Calculated properties

r2SCAN gives InGa3P3As (R3m) (cell parameters taken from InGa3P3Sb) a ⟨dNN⟩ of 2.458 Å and an average of the 4 shortest interatomic distances from the As site of 2.560 Å.
PBEsol predicts that Ba3Ti2Se6 (I4/mmm) (on the lattice of Ba3Ti2S6) has a ⟨dNN⟩ of 2.575 Å and an average distance from the Se site to its first coordination shell of 2.399 Å.
r2SCAN gives Hf3ZrV2N6 (P-6m2) (on the lattice of Hf3ZrNb2N6) a ⟨dNN⟩ of 2.229 Å and an average of the 6 shortest interatomic distances from the V site of 2.187 Å.
HSE06+D3 gives ZrSe2Br2 (C2/m) (-3.6% biaxial strain parallel to (001), zero out-of-plane strain) a ⟨dNN⟩ of 2.529 Å, a minimum distance from Zr to its nearest neighbors of 2.676 Å and a longest Zr–neighbour distance in the first coordination sphere of 2.776 Å.
r2SCAN gives MgSc3O (Pm-3m) (+1.5% shear strain between [110] and [001]) a ⟨dNN⟩ of 2.422 Å, a minimum distance from Sc to its nearest neighbors of 2.240 Å and a longest Sc–neighbour distance in the first coordination sphere of 2.240 Å.
r2SCAN gives dizirconium silicide (I4/mcm) (cell parameters taken from Zr2Ge) a ⟨dNN⟩ of 2.803 Å and an average of the 10 shortest interatomic distances from the Si site of 2.823 Å.
r2SCAN gives MgY2Cu (P4mm) (on the lattice of MgY2Ag) a ⟨dNN⟩ of 3.078 Å and an average of the 13 shortest interatomic distances from the Cu site of 3.269 Å.
PBEsol predicts that Sn7Sb (I-42m) (cell parameters taken from Sn7Ge) has a ⟨dNN⟩ of 2.964 Å and an average of the 6 shortest interatomic distances from the Sb site of 3.038 Å.
r2SCAN gives Zr5Ru (Cmmm) (on the lattice of Nb5Ru) a ⟨dNN⟩ of 2.731 Å and an average distance from the Zr site to its first coordination shell of 2.999 Å.
r2SCAN gives BaFe2C2 (I4/mmm) (+3% biaxial strain parallel to (001), zero out-of-plane strain) a ⟨dNN⟩ of 2.208 Å, a minimum distance from Fe to its nearest neighbors of 1.930 Å and a longest Fe–neighbour distance in the first coordination sphere of 1.930 Å.
r2SCAN predicts that CuAgIn2Se2Te2 (P1) (+2.25% shear, axes [010] and [100]) has a ⟨dNN⟩ of 2.549 Å, a minimum distance from In to its nearest neighbors of 2.632 Å and a longest In–neighbour distance in the first coordination sphere of 2.828 Å.
r2SCAN predicts that Ba2HFCl2 (P-4m2) (on the lattice of Sr2HFCl2) has a ⟨dNN⟩ of 2.700 Å and an average of the 4 shortest interatomic distances from the Ba site of 2.527 Å.
r2SCAN gives Sn5GeSi3C (Cm) (-4.5% biaxial strain parallel to (001), zero out-of-plane strain) a ⟨dNN⟩ of 2.330 Å, a minimum distance from Si to its nearest neighbors of 2.314 Å and a longest Si–neighbour distance in the first coordination sphere of 2.561 Å.
r2SCAN predicts that GeSi2 (P-3m1) (+1% biaxial strain parallel to (0001), zero out-of-plane strain) has a ⟨dNN⟩ of 2.384 Å, a minimum distance from Si to its nearest neighbors of 2.350 Å and a longest Si–neighbour distance in the first coordination sphere of 2.414 Å.
HSE06 gives BaPb2N2 (P-3m1) (on the lattice of BaCd2N2) a ⟨dNN⟩ of 2.486 Å and an average of the 4 shortest interatomic distances from the Pb site of 2.615 Å.
HSE06 gives In5Al2As4P3 (R3m) (+6.75% shear strain between [1-100] and [0001]) a ⟨dNN⟩ of 2.505 Å, a minimum distance from P to its nearest neighbors of 2.363 Å and a longest P–neighbour distance in the first coordination sphere of 2.571 Å.
r2SCAN gives In2Ga3AlP6 (P-4m2) (cell parameters taken from In2Ga3AlAs6) a ⟨dNN⟩ of 2.495 Å and an average of the 4 shortest interatomic distances from the P site of 2.520 Å.
r2SCAN gives Ba2YSbO6 (Fm-3m) (cell parameters taken from Ba2ScSbO6) a ⟨dNN⟩ of 2.165 Å and an average of the 6 shortest interatomic distances from the Y site of 2.161 Å.
r2SCAN gives LuZr4 (I4/m) (cell parameters taken from ScZr4) a ⟨dNN⟩ of 3.175 Å and an average of the 12 shortest interatomic distances from the Lu site of 3.221 Å.
r2SCAN gives HfScCu (I4mm) (cell parameters taken from HfTiCu) a ⟨dNN⟩ of 2.717 Å and an average of the 13 shortest interatomic distances from the Sc site of 2.962 Å.
r²SCAN+D3(BJ) gives silicon phosphide (R-3m) (+2% biaxial strain parallel to (0001), zero out-of-plane strain) a ⟨dNN⟩ of 2.280 Å, a minimum distance from P to its nearest neighbors of 2.280 Å and a longest P–neighbour distance in the first coordination sphere of 2.280 Å.
r2SCAN gives Ba2ZnGe (Amm2) (cell parameters taken from Ba2SnGe) a ⟨dNN⟩ of 3.087 Å and an average of the 2 shortest interatomic distances from the Zn site of 2.626 Å.
PBEsol predicts that Zr3PtRh2Zn3 (P-62m) (cell parameters taken from Zr3PtNi2Zn3) has a ⟨dNN⟩ of 2.594 Å and an average of the 9 shortest interatomic distances from the Rh site of 2.665 Å.
r2SCAN gives Ti6AgGe (P-6m2) (cell parameters taken from Ti6AgSn) a ⟨dNN⟩ of 2.861 Å and an average of the 12 shortest interatomic distances from the Ge site of 2.894 Å.
r²SCAN+D3(BJ) gives Zr2Se3Te (P3m1) (cell parameters taken from Pt2Se3Te) a ⟨dNN⟩ of 2.638 Å and an average of the 6 shortest interatomic distances from the Zr site of 2.657 Å.
r2SCAN gives MgCuZn2Se4 (I-42m) (cell parameters taken from MgAgZn2Se4) a ⟨dNN⟩ of 2.487 Å and an average of the 4 shortest interatomic distances from the Cu site of 2.457 Å.
r2SCAN gives Nb6InSn (Pm-3) (+2% uniaxial strain along [001], other dimensions held) a ⟨dNN⟩ of 2.707 Å, a minimum distance from Sn to its nearest neighbors of 2.972 Å and a longest Sn–neighbour distance in the first coordination sphere of 2.993 Å.
r2SCAN gives SrPtAs2O8 (C2/m) (cell parameters taken from BaPtAs2O8) (remark: doubtful: two programs disagree under PBEsol) a ⟨dNN⟩ of 1.804 Å.
r2SCAN gives Sr2GaO4 (I4/mmm) (cell parameters taken from Sr2AlO4) a ⟨dNN⟩ of 2.085 Å and an average of the 6 shortest interatomic distances from the Ga site of 1.938 Å.
r2SCAN predicts that PbF4 (Fdd2) (on the lattice of ZrF4) has a ⟨dNN⟩ of 2.065 Å and an average of the 6 shortest interatomic distances from the Pb site of 2.117 Å.
r2SCAN gives SrRuIrAs2 (I-4m2) (on the lattice of BaRuIrAs2) a ⟨dNN⟩ of 2.650 Å and an average of the 22 shortest interatomic distances from the Sr site of 3.793 Å.
r2SCAN predicts that WCu2Ni (P4/mmm) (cell parameters taken from WRu2Ni) has a ⟨dNN⟩ of 2.640 Å and an average of the 12 shortest interatomic distances from the Cu site of 2.660 Å.